DFT (r2SCAN) predicts that a Zn atom (with a share of the trapped electrons; neighbours O at 1.96, 1.98 and 2.18 Å; nearest metal In at 2.78 Å; 4.15 Å from the defect) at interstitial H (charge -1; as a hydroxyl; nearest metals Zn at 2.4 Å, Ga at 2.5 Å, Ga at 2.7 Å, Zn at 2.9 Å and Zn at 2.9 Å) in amorphous InGaZnO4 (remark: a learned potential made the glass; it may ionize in a larger cell; metals trap two of the electrons, and in HSE06 such forms are almost never as stable as charge +1) has a gain of s electrons in the atom's sphere (relative to the same atom without the defect) of 0.05.